Calculated properties

Crystal; System; Theory; Remark; Result
low-density a-InGaZnO4 model with ρ = 5.24 g·cm⁻³; "O atom (bonded to 2 Ga and 1 Zn; 2.77 Å from the defect) at an O vacancy (charge +2; the missing O was bonded to 1 In, 1 Ga and 1 Zn; nearest metals Zn at 1.8 Å, In at 2.3 Å, Ga at 2.5 Å, Ga at 3.5 Å and In at 4.0 Å)"; HSE06 on r2SCAN geometries; "such values missed their lab check; a learned potential made the glass; includes a lasting rearrangement of the glass"; electric quadrupole coupling constant C_Q of the O-17 nucleus 5.04 MHz
amorphous ternary oxide containing indium and gallium in a mole ratio of 1 to 1; "O atom (bonded to 2 In and 1 Ga; 3.90 Å from the defect) at an O vacancy (charge +2; the missing O was bonded to 1 In and 2 Ga; nearest metals Ga at 2.1 Å, In at 2.3 Å, Ga at 2.4 Å, Ga at 3.0 Å and In at 3.5 Å)"; HSE06 on r2SCAN geometries; "such values missed their lab check; a learned potential made the glass"; electric quadrupole coupling constant C_Q of the O-17 nucleus 5.43 MHz
amorphous ternary oxide containing indium and gallium in a mole ratio of 1 to 2; "O atom (bonded to 2 In and 1 Ga; 3.66 Å from the defect) at an O vacancy with one H 3.6 Å away (charge -1; as H on metal; the missing O was bonded to 1 In and 2 Ga; the metals nearest to the vacant site are In at 1.5 Å, Ga at 1.7 Å, In at 2.5 Å, Ga at 3.0 Å and Ga at 3.3 Å)"; HSE06 on r2SCAN geometries; "such values missed their lab check; a learned potential made the glass; metals trap two of the electrons, and in HSE06 such forms are almost never as stable as charge +1"; electric quadrupole coupling constant C_Q of the O-17 nucleus 5.21 MHz
amorphous ternary oxide containing indium and zinc in a mole ratio of 1 to 1; "O atom (bonded to 2 In and 2 Zn; 3.09 Å from the defect) at an O vacancy (charge +2; the missing O was bonded to 2 In and 2 Zn; nearest metals Zn at 2.4 Å, In at 2.5 Å, Zn at 2.7 Å, In at 2.8 Å and Zn at 2.9 Å)"; HSE06 on r2SCAN geometries; "such values missed their lab check; a learned potential made the glass"; electric quadrupole coupling constant C_Q of the O-17 nucleus 5.40 MHz
amorphous InGaZnO_x (In/Ga/Zn molar ratio 3/2/1); "O atom (bonded to 2 In and 1 Ga; 3.65 Å from the defect) at an O vacancy holding one H (charge -1; as H on metal; the missing O was bonded to 1 In, 1 Ga and 2 Zn; nearest metals Ga at 1.8 Å, Zn at 1.8 Å, In at 2.4 Å, Zn at 2.4 Å and Ga at 2.6 Å)"; r2SCAN meta-GGA; "such values missed their lab check; a learned potential made the glass; it may ionize in a larger cell; metals trap two of the electrons, and in HSE06 such forms are almost never as stable as charge +1"; "electric quadrupole coupling constant C_Q of the O-17 nucleus 3.47 MHz; electric field gradient asymmetry parameter 0.69"
amorphous ternary oxide containing indium and zinc in a mole ratio of 1 to 5; "O atom (bonded to 2 In and 2 Zn; 3.97 Å from the defect) at interstitial H (charge +1; as a hydroxyl; nearest metals Zn at 2.3 Å, Zn at 2.4 Å, Zn at 2.8 Å, Zn at 2.8 Å and Zn at 2.8 Å)"; HSE06 on r2SCAN geometries; "such values missed their lab check; a learned potential made the glass"; electric quadrupole coupling constant C_Q of the O-17 nucleus -2.39 MHz
amorphous ternary oxide containing indium and gallium in a mole ratio of 1 to 5; O atom (bonded to 2 In and 1 Ga at 1.92 to 2.05 Å), defect-free, quenched sample 7; HSE06 on r2SCAN geometries; "such values missed their lab check; a learned potential made the glass"; electric quadrupole coupling constant C_Q of the O-17 nucleus 6.07 MHz
amorphous Ga2O3; "O atom (bonded to 3 Ga; 2.74 Å from the defect) at an O vacancy (charge +2; the missing O was bonded to 4 Ga; nearest metals Ga at 2.1 Å, Ga at 2.2 Å, Ga at 2.3 Å, Ga at 2.5 Å and Ga at 3.4 Å)"; r2SCAN meta-GGA; "such values missed their lab check; a learned potential made the glass"; "electric quadrupole coupling constant C_Q of the O-17 nucleus 5.53 MHz; electric field gradient asymmetry parameter 0.05"
amorphous ternary oxide containing indium and zinc in a mole ratio of 2 to 1; "O atom (bonded to 2 In and 2 Zn; 3.78 Å from the defect) at an O vacancy (charge +2; the missing O was bonded to 2 In and 1 Zn; nearest metals In at 2.4 Å, Zn at 2.6 Å, In at 2.8 Å, In at 3.0 Å and In at 3.1 Å)"; r2SCAN meta-GGA; "such values missed their lab check; a learned potential made the glass"; "electric quadrupole coupling constant C_Q of the O-17 nucleus 2.21 MHz; electric field gradient asymmetry parameter 0.58"
amorphous InGaZnO_x (In/Ga/Zn molar ratio 2/3/1); "O atom (bonded to 2 In and 2 Ga; to 2 In and 1 Ga without the defect; 3.32 Å from the defect) at an O vacancy with one H 3.4 Å away (charge -1; as H on metal; the missing O was bonded to 2 In, 1 Ga and 1 Zn; the metals nearest to the vacant site are In at 1.5 Å, In at 1.8 Å, In at 2.6 Å, In at 2.8 Å and Ga at 3.4 Å)"; r2SCAN meta-GGA; "such values missed their lab check; a learned potential made the glass; metals trap two of the electrons, and in HSE06 such forms are almost never as stable as charge +1"; "electric quadrupole coupling constant C_Q of the O-17 nucleus -3.50 MHz; electric field gradient asymmetry parameter 0.48"
amorphous Ga-Zn oxide (Ga:Zn = 2:1); "O atom (bonded to 1 Ga and 2 Zn; to 1 Ga and 3 Zn without the defect; 3.00 Å from the defect) at an O vacancy with one H 2.5 Å away (charge -1; as H on metal; the missing O was bonded to 2 Ga and 2 Zn; the metals nearest to the vacant site are Zn at 1.6 Å, Ga at 2.1 Å, Ga at 2.2 Å, Zn at 2.4 Å and Ga at 3.6 Å)"; HSE06 on r2SCAN geometries; "such values missed their lab check; a learned potential made the glass; metals trap two of the electrons"; electric quadrupole coupling constant C_Q of the O-17 nucleus 4.45 MHz
amorphous InGaZnO_x (In/Ga/Zn molar ratio 3/1/1); O atom (bonded to 3 In and 1 Zn at 2.03 to 2.24 Å), defect-free, quenched sample 7; r2SCAN meta-GGA; "such values missed their lab check; a learned potential made the glass"; "electric quadrupole coupling constant C_Q of the O-17 nucleus 2.22 MHz; electric field gradient asymmetry parameter 0.81"